First-principles data

a-InGaZnO4, O atom (of a hydroxyl; neighbours Ga at 1.88 Å (which has 4 O), Zn at 2.06 Å (5 O); H at 0.992 Å; 0.99 Å from the defect) at interstitial H (charge +1; as a hydroxyl; nearest metals Zn at 2.3 Å, Ga at 2.4 Å, Zn at 2.8 Å, In at 3.0 Å and Ga at 3.1 Å) | HSE06 ΔSCF on r²SCAN geometries (remark: a learned potential made the glass; the structure isn't a minimum in HSE06; includes a lasting rearrangement of the glass; without the cell's charged background, about 0.2 eV higher per unit of positive charge) | XPS chemical shift ΔEb of the O 1s level relative to its mean in the defect-free film 1.70 eV